First-principles data

* HfO2 (Pca21), C on O's site next to Zr on Hf's site, charge -2, at a 4-fold site of O, C1 symmetry: RPBE at r2SCAN's lattice mean distance from C to 3 Hf neighbours (for the defect's C) 2.109 Å
* NH2/NH-terminated β-Si3N4(0001) with 6.0 NH2 nm⁻² and 6.0 NH nm⁻², F atom (in ClF, which has no bond to the surface; bonded to Cl; accepting an H bond from N) of reacted ClF3 (split into ClF2 (with no bond to the surface) and F (on N)), adsorption density 0.67 nm⁻²: r2SCAN ΔSCF on r2SCAN+rVV10 geometries (remark: not checked against measurements; other products may be lower) initial-state part of the F 1s shift (relative to F bonded to Cl in gaseous ClF3, a mean over 3 such atoms) -3.14 eV